Calculated properties

Q: What does DFT (LDA) give for YSi2TaO8 [I-4m2] (remark: doubtful: it includes the strain energy of another functional's geometry)?
A: The formation energy is -3.32 eV per atom.

Q: What does RPBE give for 10H-ZnS (started as P63mc (form 1)) (remark: doubtful: it includes the strain energy of another functional's geometry)?
A: The formation energy is -0.75 eV per atom.
In experiments on ZnS (phase not stated), the formation enthalpy is -205.98 kJ/mol (298.15 K).

Q: What does DFT-PBEsol give for BSbGaAl2As5 [R3m]?
A: The formation energy is 0.01 eV per atom.

Q: What does PBE+D3(BJ) give for CuAuBr2 [P3m1]?
A: The formation energy is -0.15 eV per atom.

Task: estimate the MACE-MPA-0 (machine-learned potential) result for La2RuAl8 [P4/mmm].
Answer: formation energy -0.40 eV per atom

Q: What does DFT-PBEsol give for Mg2AlTaO6 [Fm-3m]?
A: The formation energy is -2.57 eV per atom.

Q: What does DFT-r2SCAN give for Bi3SbSeTe5 [Cm]?
A: The formation energy is -0.25 eV per atom.

Q: What does MACE-MPA-0 (machine-learned potential) give for Nb3Co2Ni2Si5 [Pmm2]?
A: The formation energy is -0.31 eV per atom.

Task: estimate the SevenNet-0 (machine-learned potential) result for Hf3SnO8 [Amm2].
Answer: formation energy -3.03 eV per atom

Q: What does PET-OMat-S (machine-learned potential) give for FePdCo2 [P4/mmm]?
A: The formation energy is 0.02 eV per atom.

Task: estimate the DFT-r2SCAN result for ordered Hf0.5Zr0.5O2 [P-421m].
Answer: formation energy -3.72 eV per atom

Task: estimate the rSCAN result for Al2B2N3P [Pmm2] (remark: doubtful: it includes the strain energy of another functional's geometry).
Answer: formation energy -0.30 eV per atom

Q: What does LAK give for Pt3Hg3Ga2 [Pmm2] (remark: doubtful: it includes the strain energy of another functional's geometry)?
A: The formation energy is 0.17 eV per atom.

Task: estimate the DFT-r2SCAN result for Pt8Ge3Si [P-6m2].
Answer: formation energy -0.29 eV per atom

Task: estimate the MACE-MPA-0 (machine-learned potential) result for Pb4Sn2P2O13 [Imm2].
Answer: formation energy -1.62 eV per atom

Task: estimate the DFT (LDA) result for Ba2ZrNbO6 [Fm-3m] (remark: doubtful: it includes the strain energy of another functional's geometry).
Answer: formation energy -3.46 eV per atom

Q: What does PBE+D3(BJ) give for WReSe4 [P-6m2]?
A: The formation energy is -0.31 eV per atom.

Q: What does MACE-MPA-0 (machine-learned potential) give for YSnGe [Cmcm]?
A: The formation energy is -0.56 eV per atom.

Task: estimate the PBE+D3(BJ) result for Ga4TeSe2S [P3m1].
Answer: formation energy -0.50 eV per atom

Task: estimate the SevenNet-l3i5 (machine-learned potential) result for Ni2AgSn2 [P3m1].
Answer: formation energy -0.15 eV per atom

Q: What does PET-OMat-S (machine-learned potential) give for HfSnS4 [R-3m]?
A: The formation energy is -0.67 eV per atom.

Q: What does MACE-MPA-0 (machine-learned potential) give for Sn2SiGeS8 [Imm2]?
A: The formation energy is -0.14 eV per atom.

Task: estimate the SCAN result for Al4P3As [Cm] (remark: doubtful: it includes the strain energy of another functional's geometry).
Answer: formation energy -0.71 eV per atom

Q: What does PET-OMat-S (machine-learned potential) give for D03 TaW3?
A: The formation energy is -0.08 eV per atom.